Simulation summary

| compound | symmetry | system | method | remark | net spin magnetization integrated over the cell [μB] | largest single-site spin moment (m_max) [μB] |
|---|---|---|---|---|---|---|
| CdInAlO4 | R3m | neutral In vacancy, 28-atom cell | r2SCAN+rVV10 | - | 3 | 0.401 |
| Mg5ZnO6 | P2/m | N substituting for O (site 3 of 4), 8.33% N | LDA | - | 1 | 0.489 |
| monoclinic Si3Se2O4 | C2, #5 | Sb_{Si} center (4-fold site), 1 in 9 | PBE+D3(BJ) | doubtful | 0.333 | 0.084 |
| AlN | Fm-3m | Pb substituting for Al, 1 in 27 | mBJ | - | 1 | 0.317 |
| monoclinic ordered In0.375Ga0.625Sb | Pm, #6 | V_{Sb}^0 center (site 6 of 8), 32-atom cell | r²SCAN | doubtful: the moment doesn't fit the electron count, so bands are partly filled on this k-mesh | 0.775 | 0.072 |
| triclinic Al2Ga3InP6 | P1, #1 | V_{Al}^0 center (site 2 of 2), 24-atom cell | PBEsol+D3 | doubtful | 0.001 | 0.001 |
| Y2Sc2Si2O9F | P1 | middle pair | PW91 | doubtful: the moment doesn't fit the electron count, so bands are partly filled on this k-mesh | 0.865 | 0.336 |
| monoclinic NiFeBa4O8 | Pc, #7 | V_{O}^0 center (site 8 of 8), 28-atom cell | HSE03 | - | 12 | 2.994 |